Simulation summary

[r2SCAN] NaLiCl2 (P4/mmm, no. 123) (remark: doubtful: the cell and its end members may not have kept one structure): NaCl–LiCl mixing energy (Fm-3m endmembers as reference) = 34.91 meV atom⁻¹